Simulation summary

* monoclinic Ga3In3SSe5 [#8]: HSE06+D3(BJ) formation energy -0.6 eV per atom
* c-Zr3N4 [I-43d]: rSCAN (remark: doubtful: it includes the strain energy of another functional's geometry) formation energy -1.8 eV per atom
* tetragonal PdHfAg [#129]: r²SCAN formation energy -0.4 eV per atom
* tetragonal In5PtBa [#123]: AM05 formation energy -0.4 eV per atom
* trigonal MgZn6Y2 [#164]: HSE06 (remark: doubtful: it includes the strain energy of another functional's geometry) formation energy -0.3 eV per atom
* ScAlTa2O8 [Cmmm]: MACE-MPA-0 (machine-learned potential) formation energy -3.2 eV per atom
* B20 AlPd: rSCAN (remark: doubtful: it includes the strain energy of another functional's geometry) formation energy -0.9 eV per atom [observed: AlPd (phase not stated): formation enthalpy -180 kJ/mol]
* tetragonal Ru5NiCo2 [#139]: SevenNet-0 (machine-learned potential) formation energy 0.1 eV per atom
* orthorhombic InSc4N5 [#71]: HSE06 formation energy -1.6 eV per atom
* Ba2CrNbS5O [I4mm]: r²SCAN (remark: not the ground state) formation energy -1.8 eV per atom
* tetragonal Ti2Si [#140]: MS1 formation energy -0.6 eV per atom
* orthorhombic SrO4Br2 [#68]: MACE-MPA-0+D3(BJ) (machine-learned potential) formation energy -1.1 eV per atom
* YAu2Sn [I4/mmm]: vdW-DF2 formation energy -0.6 eV per atom
* cubic Ru6Nb2B [#225]: SCAN+rVV10 formation energy -0.3 eV per atom
* hexagonal CaBaS2 [#194]: N12 formation energy -1.9 eV per atom
* rhombohedral RhNaSe2 [#160]: PBEsol formation energy -0.6 eV per atom
* TiPtAg [I4mm]: r²SCAN formation energy -0.6 eV per atom
* BaCa2I6 [P-31m]: LDA (remark: doubtful: it includes the strain energy of another functional's geometry) formation energy -2.0 eV per atom
* tetragonal PbTa3 [#123]: RPA@r2SCAN formation energy 0.1 eV per atom
* tetragonal GaAgAu2 [#139]: HSE06 formation energy -0.1 eV per atom
* orthorhombic AuZr2P [#38]: PBEsol formation energy -0.9 eV per atom
* tetragonal strontium aluminum tantalate [#87]: HSE06 formation energy -3.2 eV per atom
* monoclinic strontium gallate [#4]: MACE-MPA-0 (machine-learned potential) formation energy -2.4 eV per atom
* tetragonal Pt2LaAs2 [#139]: SCAN+rVV10 (remark: doubtful: it includes the strain energy of another functional's geometry) formation energy -1.1 eV per atom